1. CsCdAs [P4/nmm, No. 129]: PET-MAD-S 1.6 (machine-learned potential) Voigt–Reuss–Hill shear modulus 13.30 GPa, Young's modulus E in the Hill approximation 32.63 GPa, elastic stiffness coefficient c11 46.73 GPa, elastic stiffness coefficient c12 7.24 GPa, elastic stiffness coefficient c13 12.68 GPa, elastic stiffness coefficient c33 25.36 GPa
2. In₂AlGaS₄ [I-42m, No. 121]: DFT-HSE06 Voigt–Reuss–Hill shear modulus 25.93 GPa, Young's modulus E in the Hill approximation 63.15 GPa, elastic stiffness coefficient c11 67.53 GPa, elastic stiffness coefficient c12 21.91 GPa, elastic stiffness coefficient c13 10.62 GPa, elastic stiffness coefficient c33 120.2 GPa
3. Tl₂Sn₂S₃ [C2/m, No. 12]: DFT-PBEsol Voigt–Reuss–Hill shear modulus 16.74 GPa, Young's modulus E in the Hill approximation 42.65 GPa, largest normal-mode wavenumber at the simulation cell's Brillouin-zone center 253.3 cm⁻¹, Poisson's ratio (Hill) 0.274, longitudinal sound speed in the polycrystalline material 2.804 km/s, transverse sound velocity vt of the polycrystalline aggregate 1.565 km/s
4. Ga₂AlTe₃ [C2/m, No. 12]: PET-OMat-S+D3(BJ) (machine-learned potential) Voigt–Reuss–Hill shear modulus 14.51 GPa, Young's modulus E in the Hill approximation 36.25 GPa, Poisson's ratio (Hill) 0.249
5. NaCa₂AsO [P4/mmm, No. 123]: PET-OMAD-S+D3(BJ) (machine-learned potential) Voigt–Reuss–Hill shear modulus 53.18 GPa, Young's modulus E in the Hill approximation 125.9 GPa, elastic stiffness coefficient c11 150.3 GPa, elastic stiffness coefficient c12 36.37 GPa, elastic stiffness coefficient c13 20.79 GPa, elastic stiffness coefficient c33 142.9 GPa
6. Na₂RaSnSe₄ [I-42m, No. 121]: PET-MAD-S 1.6 (machine-learned potential) Voigt–Reuss–Hill shear modulus 9.93 GPa, Young's modulus E in the Hill approximation 26.43 GPa, elastic stiffness coefficient c11 51.26 GPa, elastic stiffness coefficient c12 15.37 GPa, elastic stiffness coefficient c13 17.57 GPa, elastic stiffness coefficient c33 34.87 GPa
7. Zr2VCN [C2]: MACE-MPA-0 (machine-learned potential) Voigt–Reuss–Hill shear modulus 76.05 GPa, Young's modulus E in the Hill approximation 201.0 GPa, Poisson's ratio (Hill) 0.322, longitudinal sound speed in the polycrystalline material 6.670 km/s, transverse sound velocity vt of the polycrystalline aggregate 3.420 km/s, Debye temperature derived from elastic moduli 481.9 K
8. WMoRh₆ [P-6m2, No. 187]: MACE-MPA-0 (machine-learned potential) Voigt–Reuss–Hill shear modulus 149.8 GPa, Young's modulus E in the Hill approximation 387.8 GPa, elastic stiffness coefficient c11 551.4 GPa, elastic stiffness coefficient c12 209.9 GPa, elastic stiffness coefficient c13 197.2 GPa, elastic stiffness coefficient c33 523.1 GPa
9. K₂TaBiO₆ [Fm-3m, No. 225]: DFT-PBEsol Voigt–Reuss–Hill shear modulus 101.4 GPa, Young's modulus E in the Hill approximation 248.8 GPa, Poisson's ratio (Hill) 0.227, longitudinal sound speed in the polycrystalline material 6.436 km/s, transverse sound velocity vt of the polycrystalline aggregate 3.823 km/s
10. BaGa2Se2Te2 [Cccm]: PET-OMAD-S (machine-learned potential) Voigt–Reuss–Hill shear modulus 14.95 GPa, Young's modulus E in the Hill approximation 37.46 GPa, Poisson's ratio (Hill) 0.253, longitudinal sound speed in the polycrystalline material 2.948 km/s, transverse sound velocity vt of the polycrystalline aggregate 1.695 km/s, Debye temperature derived from elastic moduli 177.5 K
11. ZnInF₆ [R-3, No. 148]: PET-MAD-S 1.6 (machine-learned potential) Voigt–Reuss–Hill shear modulus 24.22 GPa, Young's modulus E in the Hill approximation 56.40 GPa, elastic stiffness coefficient c11 53.11 GPa, elastic stiffness coefficient c12 -3.10 GPa, elastic stiffness coefficient c13 25.59 GPa, elastic stiffness coefficient c33 76.62 GPa
12. Cd₆ZnS₇ [R3m, No. 160]: Stillinger-Weber (force field) Voigt–Reuss–Hill shear modulus 41.22 GPa, Young's modulus E in the Hill approximation 102.5 GPa, elastic stiffness coefficient c11 125.5 GPa, elastic stiffness coefficient c12 38.41 GPa, elastic stiffness coefficient c13 35.40 GPa, elastic stiffness coefficient c33 128.5 GPa
13. ZnSnSbBi [R3m, No. 160]: PET-OMat-S (machine-learned potential) Voigt–Reuss–Hill shear modulus 14.49 GPa, Young's modulus E in the Hill approximation 38.28 GPa, elastic stiffness coefficient c11 61.46 GPa, elastic stiffness coefficient c12 32.15 GPa, elastic stiffness coefficient c13 18.77 GPa, elastic stiffness coefficient c33 60.06 GPa
14. PbLu₂O₄ [Cmcm, No. 63]: MACE-MPA-0 (machine-learned potential) (remark: doubtful: the cell is unstable against strain in DFT) Voigt–Reuss–Hill shear modulus 42.13 GPa, Young's modulus E in the Hill approximation 112.1 GPa, Poisson's ratio (Hill) 0.331, longitudinal sound speed in the polycrystalline material 4.077 km/s, transverse sound velocity vt of the polycrystalline aggregate 2.050 km/s, Debye temperature derived from elastic moduli 279.4 K
15. ScTi₂N [Cmmm, No. 65]: PET-MAD-S 1.6 (machine-learned potential) Voigt–Reuss–Hill shear modulus 72.15 GPa, Young's modulus E in the Hill approximation 179.4 GPa, Poisson's ratio (Hill) 0.243, longitudinal sound speed in the polycrystalline material 7.051 km/s, transverse sound velocity vt of the polycrystalline aggregate 4.106 km/s, Debye temperature derived from elastic moduli 549.8 K
16. Ta₃NbRu₂ [Amm2, No. 38]: MACE-MPA-0 (machine-learned potential) Voigt–Reuss–Hill shear modulus 73.97 GPa, Young's modulus E in the Hill approximation 202.9 GPa, largest normal-mode wavenumber at the simulation cell's Brillouin-zone center 223.0 cm⁻¹, mixing energy relative to Ta₂Ru and Nb₂Ru in the I4/mmm structure -5.595 meV/atom, Poisson's ratio (Hill) 0.372, longitudinal sound speed in the polycrystalline material 5.093 km/s
17. CaBi₂S₄ [R-3m, No. 166]: SevenNet-l3i5+D3(BJ) (machine-learned potential) Voigt–Reuss–Hill shear modulus 23.00 GPa, Young's modulus E in the Hill approximation 58.22 GPa, elastic stiffness coefficient c11 83.59 GPa, elastic stiffness coefficient c12 27.81 GPa, elastic stiffness coefficient c13 27.04 GPa, elastic stiffness coefficient c33 51.65 GPa
18. Ta₃NbAs₄P₄ [P1, No. 1]: DFT-PBEsol Voigt–Reuss–Hill shear modulus 105.8 GPa, Young's modulus E in the Hill approximation 258.9 GPa, largest normal-mode wavenumber at the simulation cell's Brillouin-zone center 375.7 cm⁻¹, mixing energy relative to NbAsP and TaAsP in the C2/m structure -0.439 meV/atom, Poisson's ratio (Hill) 0.223, longitudinal sound speed in the polycrystalline material 5.817 km/s
19. AgPdAu6 [I4/mmm]: DFT-PBEsol Voigt–Reuss–Hill shear modulus 29.67 GPa, Young's modulus E in the Hill approximation 84.17 GPa, elastic stiffness coefficient c11 194.7 GPa, elastic stiffness coefficient c12 157.2 GPa, elastic stiffness coefficient c13 162.1 GPa, elastic stiffness coefficient c33 192.4 GPa
20. WMoPt₄ [P4/mmm, No. 123]: EAM (force field) Voigt–Reuss–Hill shear modulus 38.31 GPa, Young's modulus E in the Hill approximation 108.0 GPa, elastic stiffness coefficient c11 261.7 GPa, elastic stiffness coefficient c12 144.5 GPa, elastic stiffness coefficient c13 186.7 GPa, elastic stiffness coefficient c33 218.1 GPa
21. Ga₂SSe₂ [Imm2, No. 44]: DFT-PBEsol Voigt–Reuss–Hill shear modulus 21.55 GPa, Young's modulus E in the Hill approximation 53.01 GPa, Poisson's ratio (Hill) 0.230, longitudinal sound speed in the polycrystalline material 3.627 km/s, transverse sound velocity vt of the polycrystalline aggregate 2.148 km/s
22. Al₂Se₅ [C2/m, No. 12]: HSE06+D3(BJ) Voigt–Reuss–Hill shear modulus 19.13 GPa, Young's modulus E in the Hill approximation 46.59 GPa, Poisson's ratio (Hill) 0.217
23. RuZn₆ [Fm-3m, No. 225]: PET-MAD-S 1.6 (machine-learned potential) Voigt–Reuss–Hill shear modulus 68.70 GPa, Young's modulus E in the Hill approximation 170.2 GPa, elastic stiffness coefficient c11 172.1 GPa, elastic stiffness coefficient c12 76.77 GPa, elastic stiffness coefficient c44 87.78 GPa, Poisson's ratio (Hill) 0.239
24. KIrSe₂ [R3m, No. 160]: SevenNet-l3i5 (machine-learned potential) Voigt–Reuss–Hill shear modulus 24.13 GPa, Young's modulus E in the Hill approximation 63.71 GPa, elastic stiffness coefficient c11 98.26 GPa, elastic stiffness coefficient c12 41.23 GPa, elastic stiffness coefficient c13 40.07 GPa, elastic stiffness coefficient c33 92.18 GPa
25. NbAuAl [I4mm, No. 107]: MACE-MPA-0 (machine-learned potential) Voigt–Reuss–Hill shear modulus 60.75 GPa, Young's modulus E in the Hill approximation 163.0 GPa, ΔE (vs. P63/mmc phase) -8.17 meV/atom, Poisson's ratio (Hill) 0.342, longitudinal sound speed in the polycrystalline material 4.860 km/s, transverse sound velocity vt of the polycrystalline aggregate 2.384 km/s
26. CaYPt₂ [Amm2, No. 38]: PET-MAD-S 1.6 (machine-learned potential) Voigt–Reuss–Hill shear modulus 32.67 GPa, Young's modulus E in the Hill approximation 86.13 GPa, Poisson's ratio (Hill) 0.318, longitudinal sound speed in the polycrystalline material 3.567 km/s, transverse sound velocity vt of the polycrystalline aggregate 1.842 km/s, Debye temperature derived from elastic moduli 217.9 K
27. ScInPbI₆ [P312, No. 149]: PET-OMat-S (machine-learned potential) Voigt–Reuss–Hill shear modulus 4.41 GPa, Young's modulus E in the Hill approximation 11.68 GPa, elastic stiffness coefficient c11 21.93 GPa, elastic stiffness coefficient c12 12.42 GPa, elastic stiffness coefficient c13 7.35 GPa, elastic stiffness coefficient c33 11.07 GPa
28. Co₄Ni₃Pt₃Cu₂ [I4/mmm, No. 139]: PET-OMat-S (machine-learned potential) Voigt–Reuss–Hill shear modulus 81.65 GPa, Young's modulus E in the Hill approximation 213.5 GPa, largest normal-mode wavenumber at the simulation cell's Brillouin-zone center 250.4 cm⁻¹, mixing energy relative to Co₂Pt₃Cu and Co₂Ni₃Cu in the P4/mmm structure -26.41 meV/atom, Poisson's ratio (Hill) 0.307, longitudinal sound speed in the polycrystalline material 4.821 km/s
29. LaPbSOCl [Pm, No. 6]: SevenNet-0+D3(BJ) (machine-learned potential) Voigt–Reuss–Hill shear modulus 13.50 GPa, Young's modulus E in the Hill approximation 36.42 GPa, largest normal-mode wavenumber at the simulation cell's Brillouin-zone center 424.2 cm⁻¹, Poisson's ratio (Hill) 0.349, longitudinal sound speed in the polycrystalline material 3.204 km/s, transverse sound velocity vt of the polycrystalline aggregate 1.544 km/s
30. MnCoRhSn [Pmmm]: MACE-MPA-0 (machine-learned potential) Voigt–Reuss–Hill shear modulus 70.62 GPa, Young's modulus E in the Hill approximation 186.7 GPa, Poisson's ratio (Hill) 0.322, longitudinal sound speed in the polycrystalline material 5.311 km/s, transverse sound velocity vt of the polycrystalline aggregate 2.724 km/s, Debye temperature derived from elastic moduli 371.4 K
31. ZrGeO₄ [Cmmm, No. 65]: MACE-MPA-0 (machine-learned potential) Voigt–Reuss–Hill shear modulus 96.33 GPa, Young's modulus E in the Hill approximation 248.4 GPa, Poisson's ratio (Hill) 0.289, longitudinal sound speed in the polycrystalline material 7.707 km/s, transverse sound velocity vt of the polycrystalline aggregate 4.197 km/s, Debye temperature derived from elastic moduli 617.0 K
32. HfAsSb [P4/nmm, No. 129]: PET-MAD-S 1.6 (machine-learned potential) Voigt–Reuss–Hill shear modulus 37.00 GPa, Young's modulus E in the Hill approximation 99.36 GPa, elastic stiffness coefficient c11 152.3 GPa, elastic stiffness coefficient c12 101.2 GPa, elastic stiffness coefficient c13 65.10 GPa, elastic stiffness coefficient c33 180.8 GPa